According to DFT (r2SCAN), Sr3Pt7Au2 (R-3m) has an absorption of a small sphere in water (400 to 700 nm) of 18 μm²/μm³ and an absorption of a small sphere in water (700 to 1350 nm) of 4.1 μm²/μm³.

According to DFT (r2SCAN), YZr2Ga4 (#139) has an absorption of a small sphere in water (400 to 700 nm) of 14 μm²/μm³ and an absorption of a small sphere in water (700 to 1350 nm) of 6.6 μm²/μm³.

At the DFT (r2SCAN) level, Y2Ir3Ge (#166) shows an absorption of a small sphere in water (400 to 700 nm) of 16 μm²/μm³ and an absorption of a small sphere in water (700 to 1350 nm) of 4.1 μm²/μm³.

According to DFT (r2SCAN), La2Pd2Sn (#127) has an absorption of a small sphere in water (400 to 700 nm) of 17 μm²/μm³ and an absorption of a small sphere in water (700 to 1350 nm) of 6.7 μm²/μm³.

According to r2SCAN+rVV10, Ca2InSbAs (#11) has an absorption of a small sphere in water (400 to 700 nm) of 21 μm²/μm³ and an absorption of a small sphere in water (700 to 1350 nm) of 5.6 μm²/μm³.

According to DFT (r2SCAN), CaPd6Zn5 (Cmmm) has an absorption of a small sphere in water (400 to 700 nm) of 24 μm²/μm³ and an absorption of a small sphere in water (700 to 1350 nm) of 4.6 μm²/μm³.

According to DFT (r2SCAN), La2RhGa10 (I4/mmm) has an absorption of a small sphere in water (400 to 700 nm) of 12 μm²/μm³ and an absorption of a small sphere in water (700 to 1350 nm) of 4.0 μm²/μm³.

At the DFT (r2SCAN) level, Ni3Sn2 (#166) shows an absorption of a small sphere in water (400 to 700 nm) of 20 μm²/μm³ and an absorption of a small sphere in water (700 to 1350 nm) of 4.0 μm²/μm³.

At the r2SCAN+rVV10 level, LiSnN (#12) shows an absorption of a small sphere in water (400 to 700 nm) of 11 μm²/μm³ and an absorption of a small sphere in water (700 to 1350 nm) of 3.5 μm²/μm³.

According to DFT (r2SCAN), YPdGe2 (#166) has an absorption of a small sphere in water (400 to 700 nm) of 14 μm²/μm³ and an absorption of a small sphere in water (700 to 1350 nm) of 6.8 μm²/μm³.

At the DFT (r2SCAN) level, Ta4Ru (#87) shows an absorption of a small sphere in water (400 to 700 nm) of 12 μm²/μm³ and an absorption of a small sphere in water (700 to 1350 nm) of 4.0 μm²/μm³.

At the DFT (r2SCAN) level, MgAu8In2 (C2/m) shows an absorption of a small sphere in water (400 to 700 nm) of 18 μm²/μm³ and an absorption of a small sphere in water (700 to 1350 nm) of 2.4 μm²/μm³.

According to DFT (r2SCAN), YFeCoB2 (I-4m2) has an absorption of a small sphere in water (400 to 700 nm) of 18 μm²/μm³ and an absorption of a small sphere in water (700 to 1350 nm) of 7.1 μm²/μm³.

At the DFT (r2SCAN) level, Pt2As (#12) shows an absorption of a small sphere in water (400 to 700 nm) of 14 μm²/μm³ and an absorption of a small sphere in water (700 to 1350 nm) of 4.5 μm²/μm³.

According to DFT (r2SCAN), Pt3AuB (#12) has an absorption of a small sphere in water (400 to 700 nm) of 21 μm²/μm³ and an absorption of a small sphere in water (700 to 1350 nm) of 4.2 μm²/μm³.

According to DFT (r2SCAN), ErMgSn (#139) has an absorption of a small sphere in water (400 to 700 nm) of 14 μm²/μm³ and an absorption of a small sphere in water (700 to 1350 nm) of 7.0 μm²/μm³.

At the DFT (r2SCAN) level, Sc6CuAg5 (#71) shows an absorption of a small sphere in water (400 to 700 nm) of 27 μm²/μm³ and an absorption of a small sphere in water (700 to 1350 nm) of 10 μm²/μm³.

At the DFT (r2SCAN) level, Sr3CaPd (#12) shows an absorption of a small sphere in water (400 to 700 nm) of 63 μm²/μm³ and an absorption of a small sphere in water (700 to 1350 nm) of 6.6 μm²/μm³.

At the DFT (r2SCAN) level, La2Au4ZnSn (#164) shows an absorption of a small sphere in water (400 to 700 nm) of 22 μm²/μm³ and an absorption of a small sphere in water (700 to 1350 nm) of 6.7 μm²/μm³.

According to DFT (r2SCAN), La2CuZn (#123) has an absorption of a small sphere in water (400 to 700 nm) of 22 μm²/μm³ and an absorption of a small sphere in water (700 to 1350 nm) of 6.1 μm²/μm³.

According to DFT (r2SCAN), YPt3Sn (#107) has an absorption of a small sphere in water (400 to 700 nm) of 16 μm²/μm³ and an absorption of a small sphere in water (700 to 1350 nm) of 5.0 μm²/μm³.

According to DFT (r2SCAN), SrRhAl4Si2 (#123) has an absorption of a small sphere in water (400 to 700 nm) of 12 μm²/μm³ and an absorption of a small sphere in water (700 to 1350 nm) of 5.3 μm²/μm³.

According to DFT (r2SCAN), Ba2CaGa2 (#166) has an absorption of a small sphere in water (400 to 700 nm) of 18 μm²/μm³ and an absorption of a small sphere in water (700 to 1350 nm) of 5.8 μm²/μm³.

At the r2SCAN+rVV10 level, AgCu2SnTe4 (#121) shows an absorption of a small sphere in water (400 to 700 nm) of 11 μm²/μm³ and an absorption of a small sphere in water (700 to 1350 nm) of 11 μm²/μm³.